Q: What does DFT (r2SCAN) give for YPd$_2$Ga [Pnma]?
A: The calculated E$_g$ is 0.0 eV.

Q: What does r2SCAN+rVV10 give for SmIO5 [C2/c] (remark: 4f moments left out)?
A: The net magnetic moment μ is 0.0 μ_B/atom.